First-principles data

Crystal, Space group, System, Theory, Remark, Result
aqueous Si–Si hydrolysis of the silicon model cluster SiF3–SiH2OH, -, "associative route in pure H₂O, 3 explicit waters in addition to the reactants", r²SCAN-D4/SMD//B3LYP-D4, this method missed its lab check, Δ‡G at 25 °C (greatest increase from the reactants or any preceding local minimum) 90.3 kJ mol⁻¹; decadic logarithm of the Eyring–Polanyi rate per bond in s⁻¹ at 25 °C in neat water -3.0
monoclinic zirconium oxide, -, "substitutional Se on the O site, at the O site with 3 Zr neighbors (average distance 2.09 Å), spin moment 1 μB in the +1 charge state and 0 μB in the 0 charge state", DD-r²SCAN, it has rearranged away from the named sites; one charge is never the lowest (negative U), (+/0) thermodynamic transition level above the valence band edge 2.33 eV; (+/0) thermodynamic transition level below the conduction band edge 3.68 eV
ordered Mg0.75Cd0.25Te, P-43m, "Li interstitial, ordered phase of the alloy", HSE06, the guest may have taken a host atom's site; this charge state isn't settled, "shortest Li–Te separation, defect charge -1 2.65 angstrom"
hydroxylated α-Al2O3(0001) with a bridging OH density of 15.3 nm⁻², -, "band of the skeletal bend at C bonded to O and Ru (mixed with the skeletal bend at Ru bonded to six C and O; the 2nd highest in wavenumber of 3 such; 2 modes per cell) at the reacting site after the step Ru(dmbd)(CO)3 → Ru(dmbd)(CO)2* + CO (dmbd = 2,3-dimethylbutadiene), slab model with a cell area of 1.4 nm²", r²SCAN+rVV10, "the product may have lower forms; less sure, as it couples to atoms that were held", share of the assigned vibration in the band 26 %
ferroelectric LiNbO3, R3c, Cd on Nb's site, DD-RSH-CAM, -, "shortest Cd–O separation, defect charge -3 2.16 angstrom; off-centre displacement of the Cd atom at charge -3 0.02 angstrom; shortest Cd–O separation, defect charge -5 2.14 angstrom; off-centre displacement of the Cd atom at charge -5 0.03 angstrom"
AlN(10-10) slab with each top Al terminated by a single NH2 and each top N by a single H, -, "Ga atom (bonded to 3 C, and to N of the surface) of intact adsorbed GaMe3, θ = 1.08 nm⁻²", r²SCAN on r²SCAN+rVV10 geometries, -, ground-state Bader charge of Ga 1.32 e; atoms-in-molecules (AIM) charge on Ga with the core vacancy present and its charge counted 1.58 e; Bader electron gain ΔN of the adsorbate in response to core ionization (overestimates the transferred charge) 0.18
"hydroxylated monoclinic HfO2(001), with 7.6 bridging OH per nm²", -, "band of the Hf-Cl stretch of Cl bonded to Hf (the higher in wavenumber of 2 such; one mode per cell) at the reacting site before the step O-H* + O-HfCl3* → (O)2HfCl2* + HCl (earlier: HfCl4 binds at O-H and loses Cl as HCl; one surface proton had also moved), 1.1 nm² cell", r²SCAN+rVV10, such values missed their lab check in r2SCAN+rVV10, ν̃_harm 345 1/cm; harmonic wavenumber after deuteration (H → D) 345 1/cm
reaction C2H4* → 2 CH2* on Al/Cu-terminated η2-CuAl(001) (axes b < c < a), -, -, harmonic transition-state theory on r²SCAN+rVV10//rev-vdW-DF2, the same calculation in rev-vdW-DF2 missed its lab check on barriers; a much lower path may exist, log10 of the forward rate constant in s⁻¹ at 200 °C -10.6; log10 of the forward rate constant in s⁻¹ at 300 °C -6.5; log10 of the forward rate constant in s⁻¹ at 400 °C -3.5; log10 of the backward rate constant in site⁻¹ s⁻¹ at 300 °C and unit coverages -2.8; reactive sticking coefficient at 300 °C (log10) -11.5